* ClF3 adsorbed on Si(110), with one H on each top Si atom, coverage 0.80 per nm², reacted: split into Cl (on Si) and 3 × F (on Si), 3 Cl-F bonds opened: ωB97M-V//r2SCAN+rVV10 (remark: not checked against measurements; other products may be lower) E$_{ads}$ for reactive adsorption from the gas phase (negative if exothermic) -11.64 eV
* ZnEt2 adsorbed on GaN(0001), with H on three in four of the top Ga atoms, coverage 0.95 per nm², reacted: split into ZnC2H5 (on H) and C2H5 (on Ga), 1 Zn-C bond opened: ωB97M-V//r2SCAN+rVV10 (remark: not checked against measurements; the slab has an unscreened polarization field; other products may be lower) E$_{ads}$ for reactive adsorption from the gas phase (negative if exothermic) -2.18 eV
* ZnEt₂ on the pristine IrO$_{2}$(110) surface, coverage 0.83 per nm², reacted: split into ZnC2H5 (on Ir and O) and C2H5 (on Ir), 1 Zn-C bond opened: vdW-DF2 (remark: the same calculation in r2SCAN+rVV10 missed its lab check; the thin slab distorts; other products may be lower) E$_{ads}$ for reactive adsorption from the gas phase (negative if exothermic) -3.14 eV
* Ta(NMe2)5 adsorbed on bare TiN(111), ending in Ti, coverage 0.68 per nm², reacted: split into TaC8H22N4 (on Ti), 2 × H (on Ti) and C2H6N (on Ti), 1 Ta-N and 2 C-H bonds opened and 1 Ta-H bond formed: rev-vdW-DF2 (remark: the same calculation in r2SCAN+rVV10 missed its lab check; other products may be lower) E$_{ads}$ for reactive adsorption from the gas phase (negative if exothermic) -7.47 eV
* AlEt3 adsorbed on hydroxylated wurtzite ZnO(0001), with 5.6 bridging OH per nm², coverage 0.92 per nm², reacted: split into AlC4H10 (on O) and C2H5 (on Zn), 1 Al-C bond opened: HSE06-D3//r2SCAN+rVV10 (remark: not checked against measurements; the slab has an unscreened polarization field; counts from the monomer, though the vapour can be largely dimers; other products may be lower) E$_{ads}$ for reactive adsorption from the gas phase (negative if exothermic) -3.67 eV
* EtOH adsorbed on bare anatase TiO2(001), coverage 0.78 per nm², reacted: split into C2H5O (on Ti) and H (on O), 1 O-H bond opened: rev-vdW-DF2//r2SCAN+rVV10 (remark: the real surface's reconstruction is left out; the surface is metastable, as it has a lower form; other products may be lower) E$_{ads}$ for reactive adsorption from the gas phase (negative if exothermic) -2.17 eV
* CF$_{2}$ on GaAs(110) with OH on all top Ga sites and H on all top As sites, one per site, coverage 0.74 per nm², reacted: CHOF2 (with OH from the surface, on Ga): ωB97M-V//r2SCAN+rVV10 (remark: not checked against measurements; the surface is metastable, as it has a lower form; other products may be lower) E$_{ads}$ for reactive adsorption from the gas phase (negative if exothermic) -2.19 eV
* GaMe3 adsorbed on fluorinated α-Al2O3(0001), with 5.1 terminal F and 5.1 bridging F per nm², coverage 0.73 per nm², reacted: split into GaC2H6 (on F) and CH3 (on Al), 1 Ga-C bond opened: RPBE-D3//r2SCAN+rVV10 (remark: not checked against measurements; other products may be lower) E$_{ads}$ for reactive adsorption from the gas phase (negative if exothermic) -1.47 eV
* trimethylindium (TMI) on pristine InAs(110), coverage 0.64 per nm², reacted: split into InC2H6 (on As) and CH3 (on In), 1 In-C bond opened: r2SCAN+rVV10 (remark: this method missed its lab check; other products may be lower) E$_{ads}$ for reactive adsorption from the gas phase (negative if exothermic) -1.51 eV
* WCl5 adsorbed on a free monolayer of MoS2, with one top S in 16 missing, coverage 0.72 per nm², reacted: split into WCl4 (unbound) and Cl (on Mo), 1 W-Cl bond opened: ωB97M-V//r2SCAN+rVV10 (remark: not checked against measurements; other products may be lower) E$_{ads}$ for reactive adsorption from the gas phase (negative if exothermic) -1.67 eV
* XeF$_{2}$ on aminated monoclinic-phase HfO$_{2}$(001), 3.8 μ₂-NH$_{2}$ and 3.8 μ₂-OH per nm², coverage 0.95 per nm², reacted: split into Xe (unbound) and 2 × F (on Hf), 2 Xe-F bonds opened: ωB97M-V//r2SCAN+rVV10 (remark: not checked against measurements; the surface is metastable, as it has a lower form; other products may be lower) E$_{ads}$ for reactive adsorption from the gas phase (negative if exothermic) -3.76 eV
* SiMe3Cl adsorbed on bare diamond(100), with symmetric dimers (2×1), coverage 0.99 per nm², reacted: split into SiC2H6Cl (on C) and CH3 (on C), 1 Si-C bond opened: HSE06-D3//r2SCAN+rVV10 (remark: the same calculation in r2SCAN+rVV10 missed its lab check; other products may be lower) E$_{ads}$ for reactive adsorption from the gas phase (negative if exothermic) -3.38 eV
* Ti(NMe2)4 adsorbed on bare β-Si3N4(0001), coverage 0.67 per nm², reacted: split into TiC6H18N3 (on N and Si) and C2H6N (on Si), 1 Ti-N bond opened: rev-vdW-DF2//r2SCAN+rVV10 (remark: not checked against measurements; the surface is metastable, as it has a lower form; other products may be lower) E$_{ads}$ for reactive adsorption from the gas phase (negative if exothermic) -6.36 eV
* HOAc on a clean ZrN(100) surface, coverage 0.73 per nm², reacted: split into C2H3O2 (on Zr) and H (on Zr), 1 O-H bond opened: vdW-DF2 (remark: the same calculation in r2SCAN+rVV10 missed its lab check; other products may be lower) E$_{ads}$ for reactive adsorption from the gas phase (negative if exothermic) -3.50 eV
* SiH2(NHtBu)2 adsorbed on bare Si0.5Ge0.5(100), with buckled dimers (p(2×2)), coverage 0.41 per nm², reacted: split into SiC4H12N (on Ge and Si) and C4H10N (on Si), 1 Si-N bond opened: RPBE-D3//r2SCAN+rVV10 (remark: the same calculation in r2SCAN+rVV10 missed its lab check; one random arrangement of the alloy; other products may be lower) E$_{ads}$ for reactive adsorption from the gas phase (negative if exothermic) -1.99 eV
* Hf(NMe2)4 adsorbed on hydroxylated monoclinic ZrO2(-111), with 2.3 terminal OH, 2.3 bridging OH and 2.3 H2O per nm², coverage 0.75 per nm², reacted: HfC8H25N4 (with H from the surface, on O and Zr): HSE06-D3//r2SCAN+rVV10 (remark: not checked against measurements; other products may be lower) E$_{ads}$ for reactive adsorption from the gas phase (negative if exothermic) -3.36 eV
* SiH2(NEt2)2 adsorbed on bare Pt(111), coverage 0.60 per nm², reacted: split into SiC8H20N2 (on Pt) and 2 × H (on Pt), 2 Si-H bonds opened: vdW-DF2 (remark: the same calculation in r2SCAN+rVV10 missed its lab check; other products may be lower) E$_{ads}$ for reactive adsorption from the gas phase (negative if exothermic) -2.60 eV
* SiH2(NHtBu)2 adsorbed on Ge(100)-(2×1), with one OH and one H on each dimer, and every OH on the same side of the row, coverage 0.39 per nm², reacted: split into SiC8H22N2O (with OH from the surface, unbound) and H (on Ge), 1 Si-H bond opened: RPBE-D3//r2SCAN+rVV10 (remark: not checked against measurements; other products may be lower) E$_{ads}$ for reactive adsorption from the gas phase (negative if exothermic) -1.34 eV
* N2O adsorbed on bare Ni(111), coverage 1.20 per nm², reacted: split into N2 (on Ni) and O (on Ni), 1 N-O bond opened: vdW-DF2 (remark: the same calculation in r2SCAN+rVV10 missed its lab check; other products may be lower) E$_{ads}$ for reactive adsorption from the gas phase (negative if exothermic) -3.33 eV
* acetic acid adsorbed on AlN(0001), with OH on three in four of the top Al atoms and H2O on the rest, coverage 1.00 per nm², reacted: split into C2H3O2 (on Al) and H (on O), 1 O-H bond opened: HSE06-D3//r2SCAN+rVV10 (remark: not checked against measurements; the slab has an unscreened polarization field; the surface is metastable, as it has a lower form; other products may be lower) E$_{ads}$ for reactive adsorption from the gas phase (negative if exothermic) -1.07 eV
* hexafluoroacetylacetone (enol) adsorbed on hydroxylated bixbyite In2O3(111), with 3.4 bridging OH per nm², coverage 0.56 per nm², reacted: split into C5HO2F6 (on In) and H (on O), 1 O-H bond opened: rev-vdW-DF2//r2SCAN+rVV10 (remark: not checked against measurements; other products may be lower) E$_{ads}$ for reactive adsorption from the gas phase (negative if exothermic) -1.48 eV
* acetic acid adsorbed on bare rutile GeO2(110), coverage 0.93 per nm², reacted: split into C2H3O2 (on Ge) and H (on O), 1 O-H bond opened: ωB97M-V//r2SCAN+rVV10 (remark: depends on the slab's thickness; other products may be lower) E$_{ads}$ for reactive adsorption from the gas phase (negative if exothermic) -2.76 eV
* O$_{3}$ on clean GaP(110), coverage 0.80 per nm², reacted: split into O (on Ga and P), PO (with P from the surface, on Ga) and O (on Ga), 2 O-O bonds opened: r2SCAN+rVV10 (remark: this method missed its lab check) E$_{ads}$ for reactive adsorption from the gas phase (negative if exothermic) -10.99 eV